Simulation summary

At the DFT (PBE) level, the (100) surface of ZrCoH3 (Cmcm) (7.1 Å film) shows a vertical distance between the film's topmost and bottommost nuclei of 5.808 angstrom and a shortest interatomic distance of 1.606 angstrom. At the DFT (PBE) level, the (001) face of rock-salt LiCl (15.4 Å film) shows a vertical distance between the film's topmost and bottommost nuclei of 13.02 angstrom and a shortest interatomic distance of 2.452 angstrom. According to DFT (PBE), the (010) face of VCrH (Cm) (7.2 Å film) (remark: doubtful) has a vertical distance between the film's topmost and bottommost nuclei of 5.641 angstrom and a shortest interatomic distance of 1.774 angstrom. According to DFT (PBE), the (111) face of bcc Fe (Im$\bar{3}$m) (4.9 Å film) has a vertical distance between the film's topmost and bottommost nuclei of 3.868 angstrom and a shortest interatomic distance of 2.384 angstrom. At the DFT (PBE) level, the (100) face of BiSbSe$_{3}$ (Pnma) (17.4 Å film) (remark: doubtful: the cell may not be fully relaxed) shows a vertical distance between the film's topmost and bottommost nuclei of 18.34 angstrom. At the DFT (PBEsol) level, the (11$\bar{2}$0) face of Ba$_{2}$HF$_{3}$ (R3m) (8.7 Å film) shows a vertical distance between the film's topmost and bottommost nuclei of 6.695 angstrom and a shortest interatomic distance of 2.550 angstrom. At the DFT (PBE) level, the (100) face of KAlF$_{4}$ (I$\bar{4}$m2) (11.0 Å film) shows a vertical distance between the film's topmost and bottommost nuclei of 10.30 angstrom. At the DFT (PBEsol) level, the (111) surface of Ca2OsH6 (Fm-3m) (12.4 Å film) shows a vertical distance between the film's topmost and bottommost nuclei of 10.32 angstrom and a shortest interatomic distance of 1.715 angstrom. According to DFT (PBEsol), the (001) surface of Li2HOI (Pnma) (9.7 Å film) has a vertical distance between the film's topmost and bottommost nuclei of 9.044 angstrom and a shortest interatomic distance of 0.972 angstrom. At the DFT (r2SCAN) level, the (100) surface of α-KHF2 (I4/mcm) (14.0 Å film) shows a vertical distance between the film's topmost and bottommost nuclei of 12.71 angstrom and a shortest interatomic distance of 1.066 angstrom. According to DFT (PBEsol), the (10-10) surface of Li2HCl (R-3m) (5.8 Å film) has a vertical distance between the film's topmost and bottommost nuclei of 6.027 angstrom and a shortest interatomic distance of 1.823 angstrom. According to DFT-LDA, the (110) face of ordered K$_{0.5}$Na$_{0.5}$H (P4/mmm) (15.4 Å film) has a vertical distance between the film's topmost and bottommost nuclei of 13.26 angstrom and a shortest interatomic distance of 2.311 angstrom. At the DFT (PBEsol) level, the (010) face of ordered Sr$_{0.5}$Ca$_{0.5}$H$_{2}$ (Pmc2$_{1}$) (13.9 Å film) shows a vertical distance between the film's topmost and bottommost nuclei of 12.37 angstrom and a shortest interatomic distance of 2.239 angstrom. According to DFT (PBE), the (110) face of CsCl-type CsH (Pm$\bar{3}$m) (13.6 Å film) has a vertical distance between the film's topmost and bottommost nuclei of 10.90 angstrom and a shortest interatomic distance of 3.202 angstrom. At the DFT-LDA level, the (100) face of Mg$_{2}$CdHg$_{2}$S$_{5}$ (I$\bar{4}$m2) (6.1 Å film) (remark: doubtful: the cells may differ in a second way, such as a distortion that only some of them made, so their differences needn't come from the stated change) shows a vertical distance between the film's topmost and bottommost nuclei of 4.535 angstrom. At the DFT (PBEsol) level, the (100) face of RbZrFeAs$_{2}$ (I$\bar{4}$m2) (4.2 Å film) (remark: doubtful) shows a vertical distance between the film's topmost and bottommost nuclei of 5.230 angstrom.